Within DFT (r2SCAN), Fe2CoNi3 (space group P2/m, no. 10) is found to have a mean distance from the Ni site to its 12 nearest neighbours of 2.497 Å.
Ni8Sn3 (space group C2/m) was studied in DFT-PBEsol, where its mean distance from the Ni site to its 12 nearest neighbours equals 2.621 Å.
Pd6Ni (space group C2/m, no. 12) was studied in DFT (r2SCAN), where its mean distance from the Ni site to its 12 nearest neighbours equals 2.717 Å.
Ni3Ag6In2 (space group C2/m, no. 12) was studied in DFT (r2SCAN), where its mean distance from the Ni site to its 12 nearest neighbours equals 2.819 Å.